formula	space group	system	functional	remark	result
Ni2Co5Mn3	P4/mmm	-	BEEF-vdW	not the ground state	DOS within ~0.2 eV of EF 1.322 states/eV per atom; spin polarisation near the Fermi level -5.69 %; largest atomic spin magnetic moment 1.796 μB
AgIrZrSc(110)	F-43m	9.3 Å film	optB88-vdW	-	DOS within ~0.2 eV of EF 0.841 states/eV per atom